Calculated properties

Task: estimate the PET-OMat-S (machine-learned potential) result for Li2MoF6 [P312] (-1.5% biaxial strain in the (0001) plane, other dimensions held).
Answer: elastic strain energy 1.803 meV per atom and avg. in-plane stress (+ = tension) -1.688 GPa